theta-aluminium oxide, pair made of N substituting for O and the Al vacancy (N_O–V_Al), charge -2, spin 1, on the Al site with 4 O at a mean 1.77 Å and the O site with 3 Al at a mean 1.83 Å, about Cs symmetry, nucleus: Al with 6 O at 1.81 to 2.08 Å, part of the defect, 6.33 Å from the atom with the most spin by HSE06 (remark: the isotropic part lacks core polarization) → ²⁷Al Fermi contact coupling A_iso 0.00 MHz, ²⁷Al anisotropic hyperfine constant b (A∥ = a + 2b) 0.07 MHz
2H-aluminium nitride, pair made of Hf substituting for Al and Li substituting for Al (Hf_Al–Li_Al), charge 0, spin 1/2, about C1 symmetry, nucleus: Al with 4 N at 1.87 to 1.89 Å, 1.89 Å from the atom with the most spin, the lower in isotropic coupling's size of 2 such by HSE06 (remark: the isotropic part lacks core polarization) → ²⁷Al Fermi contact coupling A_iso -27.6 MHz, ²⁷Al anisotropic hyperfine constant b (A∥ = a + 2b) 1.16 MHz
C [Fd-3m], Al on C's site next to interstitial C, charge 0, spin 1/2, about C1 symmetry, nucleus: Al with 5 C at 1.79 to 2.24 Å, part of the defect, 4.11 Å from the atom with the most spin by PBEsol on HSE06 geometries (remark: the isotropic part lacks core polarization) → ²⁷Al Fermi contact coupling A_iso 1.38 MHz, ²⁷Al anisotropic hyperfine constant b (A∥ = a + 2b) 1.32 MHz
diamond-cubic germanium, pair made of a substitutional Al dopant and a substitutional S dopant (Al_Ge–S_Ge), at the measured lattice, charge 0, spin 1/2, about C3v symmetry, nucleus: Al with 1 S at 2.41 Å and 3 Ge at 2.46 Å, part of the defect, 3.95 Å from the atom with the most spin by HSE06 (remark: the cell is far too small for this state; sensitive to the k-mesh; the isotropic part lacks core polarization) → ²⁷Al Fermi contact coupling A_iso 0.68 MHz, ²⁷Al anisotropic hyperfine constant b (A∥ = a + 2b) 1.08 MHz
hafnium zirconate (HfZrO4) [Pc], pair made of Al substituting for Hf and La substituting for Zr (Al_Hf–La_Zr), polar orthorhombic phase, Hf and Zr in alternate (001) planes, charge -1, spin 1/2, about C1 symmetry, nucleus: Al with 5 O at 1.84 to 1.98 Å, part of the defect, 1.87 Å from the atom with the most spin by r2SCAN on HSE06 geometries (remark: this charge is never the stable one; the isotropic part lacks core polarization) → ²⁷Al Fermi contact coupling A_iso -9.90 MHz, ²⁷Al anisotropic hyperfine constant b (A∥ = a + 2b) 0.96 MHz